GaN, manganese-scandium pair (Mn_{Ga}–Sc_{Ga}), charge -1, spin 5/2, about Cs symmetry, nucleus: Ga with 4 N at 1.90 to 1.97 Å, 3.18 Å from the atom with the most spin, mean of 2 alike by PBEsol on HSE06 geometries (remark: the isotropic part lacks core polarization) → ⁶⁹Ga isotropic hyperfine coupling 10.4 MHz, ⁶⁹Ga anisotropic hyperfine parameter b (A∥ = a + 2b) 0.65 MHz